When a Ga atom (with a share of the trapped electrons; neighbours O at 1.85, 1.90 and 2.00 Å; nearest metal In at 2.61 Å; 2.61 Å from the defect) at interstitial H (charge -1; as a hydroxyl; nearest metals Ga at 2.3 Å, Ga at 2.4 Å, Ga at 2.6 Å, Ga at 2.7 Å and Ga at 2.8 Å) in amorphous oxide with a metal composition of In:Ga:Zn = 1:4:1 is calculated with LAK ΔSCF on r2SCAN geometries (remark: not checked against measurements; a learned potential made the glass; metals trap two of the electrons, and in HSE06 such forms are almost never as stable as charge +1; includes a lasting rearrangement of the glass; without the cell's charged background, about 0.2 eV higher per unit of positive charge), the core-level Ga 2p binding-energy shift (relative to its element's mean in the defect-free film) is -0.47 eV.

When the aqueous cleavage of the Zr-O bond of Zr(OH)3-OZr(OH)3 (a cluster model of ZrO2) by H3PO4 (1 further explicit water, etchant at 1 mol/L, a path on which the metal first binds the new group) is calculated with r2SCAN-D4/SMD//B3LYP-D4 (remark: this method missed its lab check; includes the metal's uptake of water; the metal may hold too few waters; forms with a further bridge, which can be much lower, were left out), the Gibbs energy of the reactant complex relative to the separated reactants (25 °C) is -47.0 kJ/mol, the Gibbs energy of the first intermediate relative to the separated reactants (with the bond whole and a new group other than water on the metal, 25 °C) is -88.2 kJ/mol, the Gibbs energy of the second transition state relative to the separated reactants (H transfer, 25 °C) is -70.9 kJ/mol, the Gibbs energy of the second intermediate relative to the separated reactants (with the bond whole and a new group other than water on the metal, 25 °C) is -86.1 kJ/mol, the Gibbs energy of the third transition state relative to the separated reactants (Zr-O forms, 25 °C) is -68.0 kJ/mol and the Gibbs energy of the third intermediate relative to the separated reactants (with the bond whole and a new group other than water on the metal, 25 °C) is -104.2 kJ/mol.

When an adatom of Cl on free-standing monolayer 2H-WTe2 is calculated with dielectric-dependent range-separated hybrid r2SCAN (remark: a further charge may be stable), the most stable charge with Fermi level in mid gap is -1 e, the highest stable charge is 1 e and the lowest stable charge is -1 e.

We ran r2SCAN+rVV10 on the reaction C3H8(g) → CH(CH3)2* + H* (dissociative adsorption; CH(CH3)2 goes to the In atom and H to the N atom) at two bonded surface atoms (bare In and bare N) on bare InN(10-10) (A = 1.61 nm² per surface cell) (remark: not checked against measurements) and found that its adsorption energy before reaction (negative if bound) is -0.54 eV and its reaction energy (from the separated reactants to the product) is -1.70 eV.

We ran PBEsol on HSE06 geometries on Au on Ga's site in wurtzite GaN (space group P63mc) (charge 0, spin 1, about Cs symmetry, nucleus: Ga with 4 N at 1.93 to 1.95 Å, 3.34 Å from the atom with the most spin) (remark: the ground state is unsure; the isotropic part lacks core polarization) and found that its isotropic ⁶⁹Ga hyperfine coupling a is -15.3 MHz and its axial ⁶⁹Ga hyperfine coupling b (A∥ = a + 2b) is 1.17 MHz.

We ran r2SCAN+rVV10 on Pt_3 on ML 1T-PtSe2 (without surface reaction) (remark: this method missed its lab check; rests on an intact structure that is metastable against reacting with the surface) and found that its energy of the heaped or upright form less the flat-lying form is 0.19 eV.

We ran PBEsol ΔSCF on r2SCAN+rVV10 geometries on a surface O atom (bonded to 3 Mo, and to Mo of the adsorbate; 0.1 Å above the adsorbate-free surface's top heavy atom) beside the adsorbed product of the step MoO2Cl2 → MoO2Cl* + Cl* on Mo(110)-(2×1)-O (θ = 1/2, 3-fold hollow sites) (surface coverage 0.89 nm⁻²) (remark: its lab check passed, but had no case like this; the product may have lower forms) and found that its core-level O 1s binding energy (from the Fermi level, calibrated to one measured line) is 531.19 eV.

When the band of the C-C stretch of CH bonded to two C and Ru (the 3rd highest in wavenumber of 5 such; one mode per cell) at the reacting site after the step RuCp2 → Ru(C5H5)* + C5H5* on Ru(0001) (clean) (in-plane cell area of 1.0 nm²) is calculated with r2SCAN+rVV10 (remark: such values missed their lab check in r2SCAN+rVV10; the product may have lower forms), the harmonic wavenumber is 1127 cm-1 and the harmonic wavenumber with D in place of H is 1070 cm-1.

We ran rev-vdW-DF2//r2SCAN+rVV10 on the ligand transfer F* + Hacac → acac* + HF, which hands acac to a top Ca atom (originally bonded to 7 F) on CaF2(111) facet (surface area of 1.52 nm² per cell) (remark: r2SCAN+rVV10 missed its lab check on barriers; a lower path may exist) and found that its activation barrier (from the adsorbed state) is 0.73 eV, its transition-state energy (relative to the separated reactants) is 0.04 eV, its reverse barrier (from the adsorbed products) is 0.10 eV and its overall barrier (largest rise from any state to a later one, desorption included) is 1.35 eV.

When vanadium at the Te position in paratellurite (TeO2) is calculated with DFT-HSE06 (remark: this method missed its lab check on levels), the zero phonon line (hole capture at charge -1) is 2.31 eV, the relaxation energy (hole capture at charge -1) is 1.28 eV, the mean phonon energy (hole capture at charge -1) is 76 meV, the lower bound on the Huang Rhys factor (hole capture at charge -1) is 16.9, the classical barrier to nonradiative capture (hole capture at charge -1) is 0.20 eV and the emission peak if radiative (hole capture at charge -1) is 1.02 eV.

We ran r2SCAN on r2SCAN+rVV10 geometries on an S atom (bonded to O and 2 Cl, and to Ir of the surface) of intact adsorbed SOCl2 on Ir(111), with a quarter layer of O in fcc hollows (2×2) (coverage 0.98 per nm²) (remark: at best metastable, as a reacted form is lower) and found that its Bader charge of S (ground state) is 1.59 e, its Bader charge of S (with the core hole, counting its charge) is 1.13 e and its adsorbate's gain of Bader electrons with the core hole (which overstates the charge transfer) is 1.04.

We ran DFT-HSE06 on C on Si's site next to interstitial Li in α-quartz SiO2 (space group P3221) (charge 0, spin 1/2, about C1 symmetry, nucleus: O with 1 C at 1.40 Å, 1 Si at 1.66 Å and 1 Li at 1.98 Å, 1.4 Å from the atom with the most spin) and found that its net p spin on the atom (in its PAW sphere) is 0.048 electrons.

We ran DFT-r2SCAN on an O atom (bonded to 2 Ga and 1 Zn; 3.71 Å from the defect) at interstitial H (charge +1; as a hydroxyl; nearest metals Zn at 2.4 Å, Ga at 2.4 Å, Zn at 2.6 Å, In at 2.7 Å and Ga at 3.3 Å) in amorphous oxide with a metal composition of In:Ga:Zn = 1:1:4 (remark: not checked against measurements; a learned potential made the glass; includes a lasting rearrangement of the glass; without the cell's charged background, about 0.2 eV higher per unit of positive charge; with the core hole its sign may differ) and found that its initial-state O 1s binding-energy shift (relative to its element's mean in the defect-free film) is 0.52 eV and its initial-state O 1s binding-energy shift (relative to the same atom without the defect) is 0.11 eV.

We ran B2GP-PLYP-D3(BJ)//ωB97X-D3(BJ) on gaseous Mn(EtCp)(OH)⁻ (quintet, anion of: (ethylcyclopentadienyl)(hydroxo)manganese) and found that its electronic energy of the septet relative to the quintet is 0.11 eV.

We ran rev-vdW-DF2 on the reaction Ru(dmbd)(CO)3* → Ru(CO)3* + dmbd* on Al-terminated RuAl(100) precovered with 16.1 H per nm² (1.61 nm² cell, dmbd: 2,3-dimethylbutadiene) (remark: this method missed its lab check on clean surfaces' barriers; DFT didn't follow the whole path; the clean surface's value is doubtful; it binds differently on the clean surface) and found that its energy of the transition state less that on the clean surface, both relative to the gas is -1.20 eV.

We ran TASK on r2SCAN geometries on cubic BN (F-43m) with Se on 3.12% of the N sites (2.7×10²¹ cm⁻³) (periodic array of neutral dopants, at the undoped r2SCAN lattice, no spin-orbit coupling) (remark: not checked against measurements) and found that its dopant scattering potential for electrons (rms matrix element times cell volume, between states 1.74 Å⁻¹ apart and 0.00 eV from the band edge) is 57 eV Å³.